[SCAN] ZrHfCN [P2/m, monoclinic], initialized in form 1 of P2/m: density of states within about 0.2 eV of the Fermi level = 0.237 states/eV per atom
[WC] CsCl-type RuSi [Pm-3m] (remark: doubtful): density of states within about 0.2 eV of the Fermi level = 0.116 states/eV per atom
[revPBE] Cu₂AgPd [P4/mmm, tetragonal]: density of states within about 0.2 eV of the Fermi level = 0.284 states/eV per atom
[PBE+D3(BJ)] ReSTe [P6̄m2, hexagonal], under an applied pressure of 4 GPa: density of states within about 0.2 eV of the Fermi level = 0.726 states/eV per atom, spin polarisation near the Fermi level = 15.05 %
[AM05] V₂HfC₂Si [P3m1, trigonal], -3.6% (0001) biaxial strain: density of states within about 0.2 eV of the Fermi level = 0.749 states/eV per atom
[LDA] W₂Ge₃C₅ [I4̄m2, tetragonal]: density of states within about 0.2 eV of the Fermi level = 0.361 states/eV per atom
[GGA-PBEsol] ordered EuSe₀.₅Te₀.₅ [R3̄m, rhombohedral], +1.6% (0001) biaxial strain (remark: doubtful): density of states within about 0.2 eV of the Fermi level = 0.591 states/eV per atom, spin polarisation near the Fermi level = 86.34 %
[GGA-PBE] LiIn3O2 [R-3m]: density of states within about 0.2 eV of the Fermi level = 0.477 states/eV per atom
[LDA] NiAs-type NiTe, [0001] axis strained uniaxially by -1%: density of states within about 0.2 eV of the Fermi level = 0.597 states/eV per atom, energy relative to the unstrained cell = 0.772 meV/atom, uniaxial stress, positive in tension = -1.238 GPa
[rev-vdW-DF2] Sn₂BaPAs [P4mm, tetragonal], constrained to the BaZn₂PAs lattice: density of states within about 0.2 eV of the Fermi level = 0.801 states/eV per atom
[r²SCAN] Ir₄ZrSc [F4̄3m, cubic]: density of states within about 0.2 eV of the Fermi level = 0.646 states/eV per atom
[GGA-PBE] body-centered cubic Si [Im3̄m, cubic]: density of states within about 0.2 eV of the Fermi level = 0.461 states/eV per atom, mean Fermi velocity = 17.81 10⁵ m/s, energy relative to the Pm-3m structure = 179.7 meV/atom
[LDA] BaSrPb2O6 [P4/mmm]: density of states within about 0.2 eV of the Fermi level = 0.375 states/eV per atom
[PW91] Co₃Pd [R3̄m, rhombohedral]: density of states within about 0.2 eV of the Fermi level = 1.110 states/eV per atom, mean Fermi velocity = 2.965 10⁵ m/s, spin polarisation near the Fermi level = -71.18 %, largest spin moment on one atom = 1.797 μB
[LDA] D022 Al₃Ti [I4/mmm, tetragonal], +1.5% (001) biaxial strain: density of states within about 0.2 eV of the Fermi level = 0.491 states/eV per atom, mean Fermi velocity = 4.193 10⁵ m/s
[GGA-PBE] VSi₃ [Pm3̄n, cubic], constrained to the VGe₃ lattice: density of states within about 0.2 eV of the Fermi level = 0.563 states/eV per atom, spin polarisation near the Fermi level = -54.55 %, largest spin moment on one atom = 1.286 μB